{"formula": "monoclinic AgGe2AsS6", "sg": "C2/c", "xc": "r2SCAN", "elastic shear modulus [GPa]": 15.3, "tensile modulus [GPa]": 39.9, "ν": 0.30, "density [g/cc]": 3.86, "bulk modulus B [GPa]": 31.7, "AU": 2.0}
{"formula": "cubic IrRuScSi", "sg": "F-43m", "xc": "r2SCAN", "elastic shear modulus [GPa]": 118, "tensile modulus [GPa]": 302, "ν": 0.28, "density [g/cc]": 10.7, "bulk modulus B [GPa]": 231, "AU": 0.16}
{"formula": "monoclinic SnP2O7", "sg": "P2_1/c", "xc": "r2SCAN", "elastic shear modulus [GPa]": 32.3, "tensile modulus [GPa]": 78.2, "ν": 0.21, "density [g/cc]": 3.55, "bulk modulus B [GPa]": 43.5, "AU": 1.4}
{"formula": "orthorhombic Al13Zn3", "sg": "Amm2", "xc": "r2SCAN", "elastic shear modulus [GPa]": 40.3, "tensile modulus [GPa]": 105, "ν": 0.31, "density [g/cc]": 3.61, "bulk modulus B [GPa]": 90.5, "AU": 0.08}
{"formula": "cubic RhInBa2O6", "sg": "Fm-3m", "xc": "r2SCAN", "elastic shear modulus [GPa]": 80.4, "tensile modulus [GPa]": 205, "ν": 0.28, "density [g/cc]": 7.07, "bulk modulus B [GPa]": 153, "AU": 0.02}
{"formula": "hexagonal Sn3Pt2IrY3", "sg": "P-62m", "xc": "r2SCAN", "elastic shear modulus [GPa]": 53.3, "tensile modulus [GPa]": 140, "ν": 0.31, "density [g/cc]": 10.4, "bulk modulus B [GPa]": 123, "AU": 0.57}
{"formula": "orthorhombic Ni5V3", "sg": "Cmmm", "xc": "r2SCAN", "elastic shear modulus [GPa]": 89.4, "tensile modulus [GPa]": 235, "ν": 0.31, "density [g/cc]": 8.17, "bulk modulus B [GPa]": 208, "AU": 1.7}
{"formula": "Ca3Pd2Pt", "sg": "P4/mmm", "xc": "r2SCAN", "elastic shear modulus [GPa]": 25.7, "tensile modulus [GPa]": 68.2, "ν": 0.33, "density [g/cc]": 6.87, "bulk modulus B [GPa]": 66.6, "AU": 0.22}
{"formula": "hexagonal Cu2SrSi", "sg": "P6_3/mmc", "xc": "r2SCAN", "elastic shear modulus [GPa]": 36.3, "tensile modulus [GPa]": 92.9, "ν": 0.28, "density [g/cc]": 5.16, "bulk modulus B [GPa]": 67.4, "AU": 2.8}
{"formula": "tetragonal PdCo4Sc5", "sg": "P4/mmm", "xc": "r2SCAN", "elastic shear modulus [GPa]": 61.4, "tensile modulus [GPa]": 154, "ν": 0.25, "density [g/cc]": 5.88, "bulk modulus B [GPa]": 103, "AU": 0.01}
{"formula": "triclinic W2U2Cs2O13", "sg": "P-1", "xc": "r2SCAN", "elastic shear modulus [GPa]": 17.2, "tensile modulus [GPa]": 44.3, "ν": 0.29, "density [g/cc]": 6.03, "bulk modulus B [GPa]": 25.4, "AU": 5.2}
{"formula": "orthorhombic Al8Cu3Y3", "sg": "Immm", "xc": "r2SCAN", "elastic shear modulus [GPa]": 59.0, "tensile modulus [GPa]": 145, "ν": 0.23, "density [g/cc]": 4.42, "bulk modulus B [GPa]": 87.6, "AU": 0.49}
{"formula": "rhombohedral Ir3RhLa2", "sg": "R-3m", "xc": "r2SCAN", "elastic shear modulus [GPa]": 61.5, "tensile modulus [GPa]": 165, "ν": 0.34, "density [g/cc]": 14, "bulk modulus B [GPa]": 176, "AU": 0.30}
{"formula": "monoclinic Co2La3Si3", "sg": "P2_1/m", "xc": "r2SCAN", "elastic shear modulus [GPa]": 30.9, "tensile modulus [GPa]": 78.5, "ν": 0.27, "density [g/cc]": 6.01, "bulk modulus B [GPa]": 53.6, "AU": 0.77}
{"formula": "rhombohedral SnLa2CaO6", "sg": "R3", "xc": "r2SCAN", "elastic shear modulus [GPa]": 53.4, "tensile modulus [GPa]": 137, "ν": 0.28, "density [g/cc]": 6.09, "bulk modulus B [GPa]": 89.1, "AU": 1.0}
{"formula": "orthorhombic BiY3O7", "sg": "Cmcm", "xc": "r2SCAN", "elastic shear modulus [GPa]": 82.9, "tensile modulus [GPa]": 212, "ν": 0.28, "density [g/cc]": 6.42, "bulk modulus B [GPa]": 157, "AU": 0.04}
{"formula": "cubic Al3NdPb2O8", "sg": "Pn-3m", "xc": "r2SCAN", "elastic shear modulus [GPa]": 49.5, "tensile modulus [GPa]": 129, "ν": 0.30, "density [g/cc]": 5.86, "bulk modulus B [GPa]": 107, "AU": 0.65}
{"formula": "trigonal NpCs2F6", "sg": "P-3m1", "xc": "r2SCAN", "elastic shear modulus [GPa]": 11.3, "tensile modulus [GPa]": 29.2, "ν": 0.29, "density [g/cc]": 5.46, "bulk modulus B [GPa]": 23.1, "AU": 0.34}
{"formula": "orthorhombic In2ZnAgBa", "sg": "Imm2", "xc": "r2SCAN", "elastic shear modulus [GPa]": 19.2, "tensile modulus [GPa]": 50.6, "ν": 0.32, "density [g/cc]": 6.82, "bulk modulus B [GPa]": 46.3, "AU": 0.97}
{"formula": "trigonal Sc2LaO2N", "sg": "P-3m1", "xc": "r2SCAN", "elastic shear modulus [GPa]": 121, "tensile modulus [GPa]": 294, "ν": 0.21, "density [g/cc]": 5.90, "bulk modulus B [GPa]": 170, "AU": 0.04}
{"formula": "orthorhombic Hg2Rb", "sg": "Imma", "xc": "r2SCAN", "elastic shear modulus [GPa]": 5.7, "tensile modulus [GPa]": 15.0, "ν": 0.33, "density [g/cc]": 7.75, "bulk modulus B [GPa]": 14.2, "AU": 1.1, "measured": "density 8.06 g/cm³ (KHg2 type)"}
{"formula": "triclinic La2Ba2Si4O13", "sg": "P-1", "xc": "r2SCAN", "elastic shear modulus [GPa]": 40.2, "tensile modulus [GPa]": 106, "ν": 0.31, "density [g/cc]": 4.89, "bulk modulus B [GPa]": 91.8, "AU": 0.99}
{"formula": "Hf2ZrP2", "sg": "P4/mbm", "xc": "r2SCAN", "elastic shear modulus [GPa]": 86.2, "tensile modulus [GPa]": 217, "ν": 0.26, "density [g/cc]": 9.73, "bulk modulus B [GPa]": 149, "AU": 0.46}
{"formula": "monoclinic Nb2Hf2C3", "sg": "C2/m", "xc": "r2SCAN", "elastic shear modulus [GPa]": 146, "tensile modulus [GPa]": 357, "ν": 0.23, "density [g/cc]": 10.2, "bulk modulus B [GPa]": 216, "AU": 0.17}
{"formula": "orthorhombic AlGaIr2Ca2", "sg": "Ibam", "xc": "r2SCAN", "elastic shear modulus [GPa]": 31.1, "tensile modulus [GPa]": 82.6, "ν": 0.33, "density [g/cc]": 7.66, "bulk modulus B [GPa]": 79.6, "AU": 0.17}
{"formula": "monoclinic TiCu2S3", "sg": "C2/m", "xc": "r2SCAN", "elastic shear modulus [GPa]": 30.3, "tensile modulus [GPa]": 78.8, "ν": 0.30, "density [g/cc]": 4.38, "bulk modulus B [GPa]": 59.4, "AU": 0.79}
{"formula": "tetragonal AlCo2Ta2Sb", "sg": "I-42d", "xc": "r2SCAN", "elastic shear modulus [GPa]": 105, "tensile modulus [GPa]": 265, "ν": 0.26, "density [g/cc]": 10.6, "bulk modulus B [GPa]": 184, "AU": 0.05}
{"formula": "cubic BiRhSc", "sg": "F-43m", "xc": "r2SCAN", "elastic shear modulus [GPa]": 37.6, "tensile modulus [GPa]": 101, "ν": 0.35, "density [g/cc]": 9.00, "bulk modulus B [GPa]": 109, "AU": 0.17}
{"formula": "tetragonal Pt6La2GeB", "sg": "I4mm", "xc": "r2SCAN", "elastic shear modulus [GPa]": 50.7, "tensile modulus [GPa]": 137, "ν": 0.35, "density [g/cc]": 13.9, "bulk modulus B [GPa]": 153, "AU": 0.03}
{"formula": "tetragonal AlMg2CuSe4", "sg": "I-42m", "xc": "r2SCAN", "elastic shear modulus [GPa]": 22.1, "tensile modulus [GPa]": 58.8, "ν": 0.33, "density [g/cc]": 3.95, "bulk modulus B [GPa]": 58.4, "AU": 0.82}
{"formula": "hexagonal ZnCu2Ca", "sg": "P6_3/mmc", "xc": "r2SCAN", "elastic shear modulus [GPa]": 26.5, "tensile modulus [GPa]": 69.0, "ν": 0.30, "density [g/cc]": 5.17, "bulk modulus B [GPa]": 54.3, "AU": 1.3}
{"formula": "rhombohedral GaCo8Hf3", "sg": "R3m", "xc": "r2SCAN", "elastic shear modulus [GPa]": 57.0, "tensile modulus [GPa]": 154, "ν": 0.36, "density [g/cc]": 11.3, "bulk modulus B [GPa]": 178, "AU": 0.93}